When perovskite-phase PbTiO₃ with Zr occupying 4 of the Ti sites in 8 formula units (unstressed Cc phase, one quasi-random configuration, a ≤ b ≤ c in the pseudocubic frame) is calculated with GGA-PBEsol (remark: not checked against measurements; includes local shifts around the defects), the site-averaged Ti polar displacement δa is 0.110 Å, the average polar displacement of Ti along b is 0.193 Å and the mean polar off-centring of titanium along the c axis is 0.193 Å.
When perovskite (SrTiO₃)_8 containing 1 Sr-site Ba and 1 Ti-site Zr (one quasi-random cell, stress-free, space group R3, pseudocubic axes a ≤ b ≤ c) is calculated with GGA-PBEsol (remark: not checked against measurements; omits the quantum motion that keeps real SrTiO3 non-polar; includes local shifts around the defects), the site-averaged Ti polar displacement δa is 0.079 Å, the average polar displacement of Ti along b is 0.079 Å and the mean polar off-centring of titanium along the c axis is 0.079 Å.
When a coherent, periodic (001) multilayer of perovskite-phase SrTiO₃ and SrHfO₃ (1:3 layering, zero stress, Pc, pc axes labelled a ≤ b) is calculated with r²SCAN+rVV10 (remark: not checked against measurements; omits the quantum motion that keeps real SrTiO3 non-polar), the site-averaged Ti polar displacement δa is 0.143 Å, the average polar displacement of Ti along b is 0.143 Å and the mean polar off-centring of titanium along the c axis is 0.002 Å.
When perovskite CaTiO₃:Zn,Nb (1 Zn_Ti + 2 Nb_Ti per 8 f.u.) (lowest-energy config. found, stress = 0, SG P1, pseudocubic a ≤ b ≤ c) is calculated with DFT-LDA (remark: not checked against measurements; includes local shifts around the defects), the site-averaged Ti polar displacement δa is 0.008 Å, the average polar displacement of Ti along b is 0.002 Å and the mean polar off-centring of titanium along the c axis is 0.037 Å.
When a coherent, periodic (110) multilayer of perovskite-phase SrTiO₃ and SrZrO₃ (2:2 layering, zero stress, Pc, pc axes labelled a ≤ b) is calculated with GGA-PBEsol (remark: not checked against measurements; omits the quantum motion that keeps real SrTiO3 non-polar), the site-averaged Ti polar displacement δa is 0.007 Å, the average polar displacement of Ti along b is 0.007 Å and the mean polar off-centring of titanium along the c axis is 0.158 Å.
We ran r²SCAN+rVV10 on perovskite BaTiO3 with 1 Y for Ti and 1 interstitial H in 8 formula units (lowest arrangement found, stress-free, space group P1, pseudocubic axes a ≤ b ≤ c) (remark: not checked against measurements; includes local shifts around the defects) and found that its site-averaged Ti polar displacement δa is 0.012 Å, its average polar displacement of Ti along b is 0.102 Å and its mean polar off-centring of titanium along the c axis is 0.175 Å.
We ran DFT-LDA on anatase TiO₂ co-doped with 1 La substituting for Ti and 1 interstitial Li per 16 formula units (most favorable arrangement found, P1 symmetry, no external stress, a ≤ b in the ideal anatase frame) (remark: not checked against measurements; includes local shifts around the defects) and found that its site-averaged Ti polar displacement δa is 0.012 Å, its average polar displacement of Ti along b is 0.011 Å and its mean polar off-centring of titanium along the c axis is 0.002 Å.